β-Si3N4(0001) surface with 6.0 NH2/nm² and 6.0 NH/nm², reaction N-H* + SiH4 → N-SiH3* + H2 (first ligand exchange), 1.50 nm² cell by r²SCAN+rVV10 (remark: not checked against measurements) → E_ads before reaction (negative = bound) -0.23 eV, reaction energy after desorption of the gaseous product, relative to the separated reactants -0.58 eV, E(adsorbed products) − E(separated reactants), before desorption -0.63 eV, energy of desorption of the gaseous product 0.06 eV
hydroxylated α-Al2O3(0001), with 15.3 bridging OH per nm², reaction O-H* + WF6 → O-WF5* + HF (first ligand exchange), 1.37 nm² cell by RPBE//r²SCAN+rVV10 (remark: not checked against measurements) → E_ads before reaction (negative = bound) 0.63 eV, reaction energy after desorption of the gaseous product, relative to the separated reactants 0.17 eV, reaction energy ΔE, separated reactants → separated products, at the most favorable site found 0.14 eV, E(adsorbed products) − E(separated reactants), before desorption -0.20 eV, energy of desorption of the gaseous product 0.37 eV
Si(100)-(2×1)-H with singly H-terminated dimer atoms, reaction Si-H* + SiH2(NEt2)2 → Si-SiH2(NEt2)* + HNEt2 (ligand exchange on a hydrogen-ended surface), 1.18 nm² cell by ωB97M-V//r²SCAN+rVV10 (remark: not checked against measurements) → E_ads before reaction (negative = bound) -0.78 eV, reaction energy after desorption of the gaseous product, relative to the separated reactants 0.12 eV, reaction energy ΔE, separated reactants → separated products, at the most favorable site found 0.09 eV
H/Si0.5Ge0.5(100)-(2×1) at a coverage of one H on each dimer atom, etch step (*Ge)2(*SiH)GeH + NF2(g) → (*Ge)2(*SiH)Ge• + NHF2(g) (NF2• taking H), 1.22 nm² cell by RPBE//r²SCAN+rVV10 (remark: not checked against measurements; one random arrangement of the alloy) → adsorption energy E_ads before reaction (negative = exothermic) 0.14 eV, relative energy of the separated products (separated reactants = 0) -0.19 eV, reaction energy ΔEr (free reactants to adsorbed products, desorption excluded) -0.10 eV, desorption energy E_des of the volatile product -0.10 eV
SiO2(101) surface (α-cristobalite) bearing 4.9 OH/nm² as single silanols, reaction O-H* + InMe3 → O-InMe2* + CH4 (first ligand exchange), 1.63 nm² cell by rev-vdW-DF2//r²SCAN+rVV10 (remark: not checked against measurements) → E_ads before reaction (negative = bound) -0.69 eV, reaction energy after desorption of the gaseous product, relative to the separated reactants -1.77 eV, E(adsorbed products) − E(separated reactants), before desorption -1.90 eV, energy of desorption of the gaseous product 0.14 eV
clean GaN(0001) 2x2, Ga adatom model, reaction H2(g) → H* + H* (dissociative adsorption; H goes to the Ga adatom and H to the Ga rest atom) at an adatom and the nearest rest atom (bare Ga and bare Ga), 1.05 nm² cell by HSE06-D3(BJ)//r²SCAN+rVV10 (remark: not checked against measurements) → E_ads before reaction (negative = bound) -0.24 eV, reaction energy from separated reactants to product -1.31 eV
bare W(110) surface, etch step HBr(g) → Br (on 3 W) + H (on 3 W) (HBr breaking its H-Br bond), 1.13 nm² cell by RPBE//r²SCAN+rVV10 (remark: not checked against measurements) → E_ads before reaction (negative = bound) 0.02 eV, reaction energy relative to the separated reactants -2.28 eV
bare Rh(111) surface, reaction BCl3 → BCl2* + Cl* (dissociative adsorption), 0.99 nm² cell by rev-vdW-DF2//r²SCAN+rVV10 (remark: not checked against measurements; its electronic state is in doubt; r2SCAN+rVV10's magnetism here may be an artefact) → E_ads before reaction (negative = bound) -1.40 eV, reaction energy from separated reactants to product -2.07 eV, energy of reaction from isolated reactants to product, at the best site identified -2.14 eV